{"compound": "reaction Mo(CH2CHCH2)Cp(CO)2* + O* → Mo(CH2CHCH2)Cp(CO)* + CO2* on Mo(321)", "method": "harmonic transition-state theory on optB88-vdW//rev-vdW-DF2", "remark": "the same calculation in rev-vdW-DF2 missed its lab check on barriers; the barrier may be far too high, as the path may not begin at the reactant's lowest pose; only an estimate, as no saddle converged", "lg(kf/s⁻¹) at 200 °C, site-normalised, unit coverages": -23.9, "lg(kf/s⁻¹) at 300 °C, site-normalised, unit coverages": -17.3, "lg(kf/s⁻¹) at 400 °C, site-normalised, unit coverages": -12.6, "log10(k_rev/s⁻¹) at 300 °C, per site at unit coverages": -14.0}
{"compound": "reaction Ru(EtCp)(dmpd)* + H* → Ru(dmpd)* + EtCpH* on Ru(0001)", "system": "EtCpH: 1-ethylcyclopentadiene, dmpd: 2,4-dimethylpentadienyl", "method": "harmonic transition-state theory on r2SCAN+rVV10//rev-vdW-DF2", "remark": "the same calculation in rev-vdW-DF2 missed its lab check on barriers; an adsorbed state has a lower form, perhaps behind a barrier; the path may rise further; only an estimate, as no saddle converged", "lg(kf/s⁻¹) at 200 °C, site-normalised, unit coverages": 2.4, "lg(kf/s⁻¹) at 300 °C, site-normalised, unit coverages": 3.9, "lg(kf/s⁻¹) at 400 °C, site-normalised, unit coverages": 5.0}